Calculated properties

Compound; System; Functional; Remark; Segregation energy from the same defect in bulk CoSi2 (negative if bound) [eV]
diffusion of the Si self-interstitial along the coincidence interface of Si-terminated CoSi2(111) with Ta-terminated WC-type TaN(0001); 7:12 heterointerface supercell, azimuthal angle 10.9°, misfit strain of -2.2% and -2.2% accommodated in TaN; GGA-PBEsol; "the same calculation in r2SCAN missed its lab check; an idealized interface; may depend on the cell's width; the defect's lowest form includes an antisite, and might come apart"; -0.84
diffusion of the Si vacancy along the Σ3 (112)[1-10] symmetric tilt grain boundary in fluorite CoSi2; -; r²SCAN; not checked against measurements; -0.90
diffusion of the Co vacancy along the coincidence interface of Si-terminated CoSi2(111) with Ru(0001); domain matching at 7:13 surface unit cells, 5.2° twist, Ru carrying strains of 2% and 2%; GGA-PBEsol; "the same calculation in r2SCAN missed its lab check; an idealized interface"; -0.47
diffusion of the Co vacancy along the coincidence interface of Si-terminated CoSi2(111) with Si-terminated 3C-SiC(111); matched at 9:13 surface cells, rotated by 13.9°, SiC strained by 1.5% and 1.5%; RPBE; "the same calculation in r2SCAN missed its lab check; an idealized interface"; -0.77